First-principles data

Within r²SCAN, monoclinic manganese metavanadate is found to have a K_0 of 75 GPa.
Within r2SCAN+U, natrotantite (Ta4Na2O11) is found to have a K_0 of 166 GPa.
Pb2In8Mg (space group I4/mmm, #139) was studied in GGA-PBEsol, where its K_0 equals 45 GPa.
Within r2SCAN+rVV10, Nb3O5F4 (space group P1, #1) is found to have a K_0 of 115 GPa.
AlMnF5 (space group Cmcm, #63) was studied in r2SCAN+U, where its K_0 equals 96 GPa.
Within r²SCAN, Tc6MoN (space group R-3, #148) is found to have a K_0 of 316 GPa.
Within r²SCAN, Na3Re4O12 (space group Im-3) is found to have a K_0 of 167 GPa.
Within r2SCAN+U, Pd3Cu2O8 (space group C2/m, #12) is found to have a K_0 of 145 GPa.